Calculated properties

| crystal | system | theory | remark | standard Gibbs free energy change at 25 °C [kJ mol⁻¹] |
|---|---|---|---|---|
| the aqueous conversion of [Pb(SO4)2(H2O)3]²⁻ (roughly square pyramidal, singlet, ligand bound by 2 sulfuryl O) to [Pb(SO4)2]²⁻ (pyramidal, with the ion at the apex, singlet, ligand bound by 4 sulfuryl O) | balanced by liquid water; ligand, in any protonation state: sulfate | r²SCAN-D4/SMD//B3LYP-D4 with no outer waters | not checked against measurements | -1.5 |
| the aqueous conversion of [Sc(H2PO4)2(H2O)4]⁺ (octahedral, singlet, ligand bound by 2 phosphoryl O, protonated at phosphoryl O ×4) to [Sc(H2PO4)2(H2O)5]⁺ (capped trigonal prismatic, singlet, ligand bound by 2 phosphoryl O, protonated at phosphoryl O ×4) | balanced by liquid water; ligand, in any protonation state: phosphate | LC-ωPBE-D3(BJ)/SMD//B3LYP-D4 with no outer waters | not checked against measurements | 14.8 |
| aqueous conversion of [Pb(C3H2O4)2(H2O)]²⁻ (distorted seesaw, singlet, ligand bound by 3 carboxyl O) to [Pb(C3H2O4)2]²⁻ (seesaw, singlet, ligand bound by 4 carboxyl O) | balanced by liquid water; ligand, in any protonation state: malonate | ωB97M-V/SMD//B3LYP-D4 with no outer waters | not checked against measurements | -12.2 |
| the aqueous conversion of [Pb(C4H3O6)(H2O)]⁻ (distorted seesaw, singlet, ligand bound by 1 alcohol O, 1 alcohol OH and 1 carboxyl O, protonated at coordinated alcohol O) to [Pb(C4H4O6)(OH)]⁻ (trigonal pyramidal, singlet, ligand bound by 2 carboxyl O, protonated at alcohol O ×2) | balanced by liquid water; ligand, in any protonation state: L-tartrate | ωB97M-V/SMD//B3LYP-D4 with no outer waters | not checked against measurements | 14.1 |
| aqueous conversion of [Ni(C2H4NO2)3]⁻ (octahedral, triplet, ligand bound by 3 amine N and 3 carboxyl O) to [Ni(C2H4NO2)3(H2O)]⁻ (octahedral, triplet, ligand bound by 3 amine N and 2 carboxyl O) | balanced by liquid water; ligand, in any protonation state: glycinate | r²SCAN-D4/SMD//B3LYP-D4 with no outer waters | not checked against measurements | 20.6 |
| aqueous conversion of [Hf(H2PO4)2(H2O)6]²⁺ (dodecahedral, singlet, ligand bound by 2 phosphoryl O, protonated at phosphoryl O ×4) to [Hf(H2PO4)2(H2O)5]²⁺ (square antiprismatic, singlet, ligand bound by 3 phosphoryl O, protonated at phosphoryl O ×4) | balanced by liquid water; ligand, in any protonation state: phosphate | LC-ωPBE-D3(BJ)/SMD//B3LYP-D4 with no outer waters | not checked against measurements | 0.3 |
| the aqueous conversion of [Zr(HPO4)(OH)(H2O)4]⁺ (pentagonal bipyramidal, singlet, ligand bound by 2 phosphoryl O, protonated at phosphoryl O) to [Zr(HPO4)(OH)(H2O)5]⁺ (dodecahedral, singlet, ligand bound by 2 phosphoryl O, protonated at phosphoryl O) | balanced by liquid water; ligand, in any protonation state: phosphate | r²SCAN-D4/SMD//B3LYP-D4 with no outer waters | not checked against measurements | 15.9 |
| octahedral-to-trigonal-bipyramidal coordination change from singlet [GaI2(H2O)4]⁺ to singlet [GaI2(H2O)3]⁺ in water | stoichiometry completed with H₂O(l) | PBE0-D3(BJ)/SMD//B3LYP-D4 with no outer waters | not checked against measurements | -3.2 |